Compound; Case; Theory; Remark; Result
4H-SiC(000-1), with one H on each top C atom, after adsorbing 6.1 H per nm²; reaction H(g) → H(surface), 0.98 nm² cell; rev-vdW-DF2//r2SCAN+rVV10; "r2SCAN+rVV10 missed its lab check on metals; a rebuilt layer, which a real surface needn't reach; on the hexagonally stacked one of this polytype's two terraces"; coverage-averaged reaction energy, 0 → this coverage -2.32 eV
rearranged hydroxyl-terminated (OH) hexagonal La₂O₃(0001) slab after HCl adsorption at 6.7 molecules nm⁻²; reaction HCl(g) → HCl(surface, split or whole), 1.20 nm² cell; HSE06//r2SCAN+rVV10; "not checked against measurements; a rebuilt layer, which a real surface needn't reach"; coverage-averaged reaction energy, 5.0 nm⁻² → this coverage -1.47 eV
diamond(111), with one H on each top C atom, after adsorbing 18.3 O per nm²; reaction H2O(g) → O(surface) + H2(g), 0.88 nm² cell; RPA@PBEsol//r2SCAN+rVV10; r2SCAN+rVV10 missed its lab check on metals; coverage-averaged reaction energy, 0 → this coverage 1.08 eV
initially bare Pd(111), after adsorbing 22.9 O per nm²; reaction 1/2 O2(g) → O(surface), 0.79 nm² cell; RPBE//r2SCAN+rVV10; "r2SCAN+rVV10 missed its lab check; a rebuilt layer, which a real surface needn't reach; its electronic state is in doubt; r2SCAN+rVV10's magnetism here may be an artefact"; "coverage-averaged reaction energy, 0 → this coverage -0.32 eV; coverage-averaged reaction energy, 15.3 nm⁻² → this coverage -0.32 eV"
GaN(10-10), with one F on each top Ga and one H on each top N, after replacing 4.1 N per nm² by 3 F each; reaction N(surface) + 3/2 F2(g) → 3 F(surface) + 1/2 N2(g), 0.99 nm² cell; HSE06//r2SCAN+rVV10; not checked against measurements; coverage-averaged reaction energy, 0 → this coverage -8.73 eV
rearranged configuration of F-bearing a-SiO₂ after HF adsorption at 5.5 molecules/nm²; reaction HF(g) → HF(surface, split or whole), 1.45 nm² cell; HSE06//r2SCAN+rVV10; "not checked against measurements; a rebuilt layer, which a real surface needn't reach; one patch of a glass that a learned potential made"; coverage-averaged reaction energy, 4.1 nm⁻² → this coverage -0.63 eV
initially unpassivated GaAs(110) with bromine adsorbed to an areal density of 11.8 atoms/nm²; reaction Br(g) → Br(surface), 1.35 nm² cell; rev-vdW-DF2//r2SCAN+rVV10; "r2SCAN+rVV10 missed its lab check on metals; a rebuilt layer, which a real surface needn't reach"; coverage-averaged reaction energy, 0 → this coverage -2.52 eV
rearranged form of bare monoclinic ZrO2(001), after replacing 2.8 O per nm² by 2 F each; reaction O(surface) + 2 HF(g) → 2 F(surface) + H2O(g), 1.07 nm² cell; rev-vdW-DF2//r2SCAN+rVV10; not checked against measurements; "coverage-averaged reaction energy, 0 → this coverage -2.53 eV; coverage-averaged reaction energy, 0.9 nm⁻² → this coverage -2.38 eV"
HF/GeO₂(110) (rutile, 8.4 molecules nm⁻² adsorbed on the clean surface); reaction HF(g) → HF(surface, split or whole), 1.07 nm² cell; RPA@PBEsol//r2SCAN+rVV10; "not checked against measurements; sensitive to the slab's thickness"; coverage-averaged reaction energy, 0 → this coverage -1.13 eV
initially unpassivated rhodium (100) surface with iodine adsorbed to an areal density of 3.5 atoms/nm²; reaction 1/2 I2(g) → I(surface), 1.15 nm² cell; RPBE//r2SCAN+rVV10; "r2SCAN+rVV10 missed its lab check; r2SCAN+rVV10's magnetism here may be an artefact"; "coverage-averaged reaction energy, 0 → this coverage -1.96 eV; coverage-averaged reaction energy, 0.9 nm⁻² → this coverage -1.94 eV"
initially unpassivated ZrN(100) with bromine adsorbed to an areal density of 14.3 atoms/nm²; reaction Br(g) → Br(surface), 0.84 nm² cell; rev-vdW-DF2//r2SCAN+rVV10; "not checked against measurements; a rebuilt layer, which a real surface needn't reach; its electronic state is in doubt"; coverage-averaged reaction energy, 0 → this coverage -2.93 eV
initially bare Ta(110), after adsorbing 13.0 Cl per nm²; reaction 1/2 Cl2(g) → Cl(surface), 0.92 nm² cell; RPBE//r2SCAN+rVV10; r2SCAN+rVV10 missed its lab check; "coverage-averaged reaction energy, 0 → this coverage -1.99 eV; coverage-averaged reaction energy, 9.8 nm⁻² → this coverage -0.40 eV"
Ge(111), each top Ge atom capped by one Cl, after adsorption of 6.4 Cl nm⁻²; reaction 1/2 Cl2(g) → Cl(surface), 1.25 nm² cell; r2SCAN+rVV10; "this method missed its lab check on metals; a rebuilt layer, which a real surface needn't reach"; "coverage-averaged reaction energy, 0 → this coverage -1.09 eV; coverage-averaged reaction energy, 4.8 nm⁻² → this coverage -1.30 eV"
initially unpassivated silver (100) surface with oxygen adsorbed to an areal density of 18.1 atoms/nm²; reaction 1/2 O2(g) → O(surface), 1.33 nm² cell; r2SCAN+rVV10; "this method missed its lab check; a rebuilt layer, which a real surface needn't reach; the slab may be too thin"; "coverage-averaged reaction energy, 0 → this coverage -0.56 eV; coverage-averaged reaction energy, 12.0 nm⁻² → this coverage -0.43 eV"
rearranged bare C54-TiSi₂(001) carrying 0.6 adsorbed N per nm²; reaction 1/2 N2(g) → N(surface), 1.57 nm² cell; RPBE//r2SCAN+rVV10; "not checked against measurements; a rebuilt layer, which a real surface needn't reach"; coverage-averaged reaction energy, 0 → this coverage -0.97 eV
initially unpassivated tungsten (100) surface with fluorine adsorbed to an areal density of 1.3 atoms/nm²; reaction 1/2 F2(g) → F(surface), 0.80 nm² cell; r2SCAN+rVV10; "this method missed its lab check; r2SCAN+rVV10's magnetism here may be an artefact"; coverage-averaged reaction energy, 0 → this coverage -4.71 eV
bromine-exchanged hydroxylated α-Al₂O₃(0001) (15.3 bridging OH nm⁻², 10.2 nm⁻² of them replaced by Br); reaction OH(surface) + 1/2 Br2(g) → Br(surface) + 1/2 O2(g) + 1/2 H2(g), 1.37 nm² cell; RPBE//r2SCAN+rVV10; "not checked against measurements; a rebuilt layer, which a real surface needn't reach"; coverage-averaged reaction energy, 0 → this coverage 2.03 eV
initially clean Si(111)-(2×2) adatom–rest-atom surface after adsorption of 11.7 Br atoms per nm²; reaction Br(g) → Br(surface), 1.53 nm² cell; HSE06//r2SCAN+rVV10; "r2SCAN+rVV10 missed its lab check on metals; a rebuilt layer, which a real surface needn't reach; this coverage is unstable against its neighbours, or a lower structure was missed"; coverage-averaged reaction energy, 0 → this coverage -2.71 eV
rearranged m-HfO₂(001) slab with HBr adsorbed on the bare surface at an areal density of 11.4 nm⁻²; reaction HBr(g) → HBr(surface, split or whole), 1.05 nm² cell; HSE06//r2SCAN+rVV10; "not checked against measurements; a rebuilt layer, which a real surface needn't reach"; "coverage-averaged reaction energy, 0 → this coverage -0.98 eV; coverage-averaged reaction energy, 8.5 nm⁻² → this coverage -0.32 eV"
hydroxylated tetragonal SrTiO₃(001) surface with SrO termination in reconstructed form, carrying OH that bridge two Sr and lattice OH, after 6.6 HF per nm² have adsorbed; reaction HF(g) → HF(surface, split or whole), 1.21 nm² cell; RPBE//r2SCAN+rVV10; "not checked against measurements; a rebuilt layer, which a real surface needn't reach"; "coverage-averaged reaction energy, 0 → this coverage -1.14 eV; coverage-averaged reaction energy, 5.0 nm⁻² → this coverage -0.88 eV"
initially unpassivated iridium (111) surface with hydrogen adsorbed to an areal density of 23.6 atoms/nm²; reaction 1/2 H2(g) → H(surface), 0.76 nm² cell; RPBE//r2SCAN+rVV10; r2SCAN+rVV10 missed its lab check; coverage-averaged reaction energy, 15.7 nm⁻² → this coverage 0.16 eV
initially bare Si0.5Ge0.5(100), with buckled dimers (p(2×2)), after adsorbing 1.6 O per nm²; reaction H2O(g) → O(surface) + H2(g), 1.23 nm² cell; HSE06//r2SCAN+rVV10; "r2SCAN+rVV10 missed its lab check on metals; a rebuilt layer, which a real surface needn't reach; one random arrangement of the alloy"; coverage-averaged reaction energy, 0 → this coverage -1.08 eV
initially unpassivated molybdenum (100) surface with hydrogen adsorbed to an areal density of 15.2 atoms/nm²; reaction H(g) → H(surface), 0.79 nm² cell; rev-vdW-DF2//r2SCAN+rVV10; "r2SCAN+rVV10 missed its lab check; r2SCAN+rVV10's magnetism here may be an artefact"; coverage-averaged reaction energy, 0 → this coverage -3.05 eV
initially unpassivated niobium (110) surface with nitrogen adsorbed to an areal density of 6.5 atoms/nm²; reaction N(g) → N(surface), 0.92 nm² cell; rev-vdW-DF2//r2SCAN+rVV10; "r2SCAN+rVV10 missed its lab check; a rebuilt layer, which a real surface needn't reach"; coverage-averaged reaction energy, 0 → this coverage -7.84 eV
initially bare NiSi(010), in the setting Pnma, whose b is the shortest axis, after adsorbing 10.6 S per nm²; reaction H2S(g) → S(surface) + H2(g), 1.13 nm² cell; r2SCAN+rVV10; "not checked against measurements; a rebuilt layer, which a real surface needn't reach; the starting surface has a lower form"; coverage-averaged reaction energy, 0 → this coverage -1.22 eV
initially clean m-WO₃(001) with substitutional S_O at an areal density of 1.8 nm⁻²; reaction O(surface) + H2S(g) → S(surface) + H2O(g), 1.08 nm² cell; r2SCAN+rVV10; not checked against measurements; "coverage-averaged reaction energy, 0 → this coverage 0.12 eV; coverage-averaged reaction energy, 0.9 nm⁻² → this coverage 0.12 eV"
initially bare In0.5Ga0.5As(110), after adsorbing 16.5 Cl per nm²; reaction 1/2 Cl2(g) → Cl(surface), 1.46 nm² cell; HSE06//r2SCAN+rVV10; "r2SCAN+rVV10 missed its lab check on metals; a rebuilt layer, which a real surface needn't reach; the alloy is an ordered stand-in"; "coverage-averaged reaction energy, 0 → this coverage -1.33 eV; coverage-averaged reaction energy, 12.3 nm⁻² → this coverage -0.98 eV"
initially unpassivated copper (100) surface with fluorine adsorbed to an areal density of 3.9 atoms/nm²; reaction HF(g) → F(surface) + 1/2 H2(g), 1.01 nm² cell; RPBE//r2SCAN+rVV10; r2SCAN+rVV10 missed its lab check; coverage-averaged reaction energy, 0 → this coverage 0.05 eV
initially unpassivated InP(110) with iodine adsorbed to an areal density of 5.4 atoms/nm²; reaction I(g) → I(surface), 1.47 nm² cell; HSE06//r2SCAN+rVV10; "r2SCAN+rVV10 missed its lab check on metals; a rebuilt layer, which a real surface needn't reach"; coverage-averaged reaction energy, 0 → this coverage -2.14 eV